DFT results

Calculations on TiTa5 (space group P21/m) with r²SCAN yield a ΔE_H* (r2SCAN) of -1.153 eV. Calculations on SrInP (space group Pnma) with r²SCAN yield a formation energy from the elements of -0.91 eV atom⁻¹. Calculations on the (011) face of orthorhombic NiSi (space group Pnma) with r²SCAN (remark: on (011), next to Si) yield a r2SCAN activation energy for dissociation of adsorbed NH3 of 0.77 eV, an adsorption energy ΔE_ads of NH3 dissociated into neighboring fragments, calculated with r2SCAN of -1.69 eV and a NH3 dissociation TS energy (r2SCAN) of -0.152 eV. With r2SCAN+rVV10, we obtain for La5Ga2Bi (space group I4/mcm) a bulk modulus K of 44 GPa. With r²SCAN, we obtain for Lu3Si4 (space group Immm) a bulk modulus K of 102 GPa. Calculations on BaLa2(Te3O8)(TeO3)2 (space group C2/c) with r²SCAN yield a bulk modulus K of 49 GPa. With the study of adsorption in HSE06 (starting from r2SCAN's structures), we obtain for the (01-12) face of Sc3SiTe2 (space group P-3m1) a HSE06 ΔE_ads(H) of -0.09 eV. Calculations on SrRhSb (space group P21/c) with r²SCAN yield a formation energy from the elements of -0.88 eV atom⁻¹. With HSE06, we obtain for AuSn11O24 (space group P2/m) a calculated band gap Eg of 1.44 eV. Calculations on CaMgO2 (space group Pmmn) with HSE06 yield a calculated smallest direct band-gap energy Eg,dir of 5.95 eV. With r²SCAN, we obtain for Dy3Mn2Co7 (space group R-3m) a density ρ of 9.33 g/cm^3, an energy relative to competing phases of 13 meV/atom and a density of states at the Fermi level of 0.59 per eV per atom. With r²SCAN, we obtain for the (001) surface of ZnNi2O4 (space group I41/a) a surface energy of 1.31 J/m^2. Calculations on Gd5Pd2Sb (space group I4/mcm) with r²SCAN yield a calculated band gap Eg of 0.00 eV. With r2SCAN+U, we obtain for La2NiIrO6 (space group P21/c) a calculated smallest direct band-gap energy Eg,dir of 0.19 eV. Calculations on TlAsO2 (space group Cc) with HSE06 yield a calculated smallest direct band-gap energy Eg,dir of 3.72 eV and a calculated energy gap including spin-orbit interaction of 3.22 eV. Calculations on Ca3Ta2O8 (space group I41/a) with HSE06 yield a calculated smallest direct band-gap energy Eg,dir of 5.89 eV, a calculated energy gap including spin-orbit interaction of 5.86 eV, a density ρ of 5.91 g/cm^3 and an energy relative to competing phases of 19 meV/atom. Calculations on ScZrSb (space group P4/nmm) (non-spin-polarized) with r²SCAN yield a density ρ of 6.14 g/cm^3, a cohesive energy per atom of 4.93 eV atom⁻¹ and a density of states at the Fermi level of 0.901 per eV per atom. With G0W0 with spin-orbit coupling, we obtain for PbAl2O4 (space group Ama2) a calculated band gap Eg of 6.07 eV. With r²SCAN, we obtain for the (0001) face of Dy2AuZn16 (space group R3m) a surface energy of 1.15 J/m^2. Calculations on TiTa3C4 (space group Pm-3m) with r²SCAN yield an average formation energy E_f for a vacancy set of 1.93 eV. With r²SCAN, we obtain for Hf27Zr26NbN54 (space group P-1) a formation energy from the elements of -1.91 eV atom⁻¹. With r²SCAN, we obtain for Ba2CrTaO6 (space group P63/mmc) a highest magnetic moment on any atom of 2.29 μB, a volume magnetization μ0M of 0.00 T and an energy of the lowest non-ferromagnetic order relative to the ferromagnetic state of -77 meV per magnetic atom. With r²SCAN, we obtain for Cu6ZnGa3 (space group P21/m) a density ρ of 8.63 g/cm^3, an energy relative to competing phases of 30 meV/atom, a cohesive energy per atom of 3.43 eV atom⁻¹ and a density of states at the Fermi level of 0.25 per eV per atom. Calculations on NiZnAl4 (space group I41/amd) with r²SCAN yield a formation energy from the elements of -0.27 eV atom⁻¹.